DFT results

| Crystal | Symmetry | System | Functional | Remark | Isotropic ²⁹Si hyperfine coupling a [MHz] | Axial ²⁹Si hyperfine coupling b (A∥ = a + 2b) [MHz] |
|---|---|---|---|---|---|---|
| 4H-CSi | - | Si–Ti defect pair (SiC–TiSi), 4H polytype, charge -1, spin 1/2, on the quasi-cubic site of C and the quasi-cubic site of Si, about Cs symmetry, nucleus: Si with 4 C at 1.83 to 1.90 Å, 3.23 Å from the atom with the most spin, mean of 2 alike | r2SCAN on HSE06 geometries | a mean over unlike nuclei or directions; the isotropic part lacks core polarization | -25.4 | -1.09 |
| beta-Si3N4 | P63/m | B on Si's site next to Ge on Si's site, charge 0, spin 1/2, about Cs symmetry, nucleus: Si with 4 N at 1.70 to 1.81 Å, 1.81 Å from the atom with the most spin | PBEsol on HSE06 geometries | the isotropic part lacks core polarization | 17.2 | 0.29 |
| Si-I | - | Zn–Cr defect pair (Zn_Si–Cr_i), charge 0, spin 2, about Cs symmetry, nucleus: Si with 4 Si at 2.33 to 2.42 Å and 1 Cr at 2.54 Å, 2.54 Å from the atom with the most spin, mean of 2 alike | HSE | the isotropic part lacks core polarization | 7.35 | 0.92 |
| zircon-type HfO4Si | - | Ti–vacancy defect pair (TiHf–VSi), charge -3, spin 1/2, about Cs symmetry, nucleus: Si with 4 O at 1.62 to 1.63 Å, 3.72 Å from the atom with the most spin | DD-PBE0 on HSE06 geometries | the isotropic part lacks core polarization | -26.6 | -2.88 |
| alpha-quartz O2Si | P3221 | S–vacancy defect pair (SO–VO), charge +1, spin 1/2, about C1 symmetry, nucleus: Si with 3 O at 1.61 to 1.62 Å and 1 S at 2.10 Å, 3.45 Å from the atom with the most spin | PBEsol on HSE06 geometries | this charge is never the stable one; the isotropic part lacks core polarization | -36.0 | -2.23 |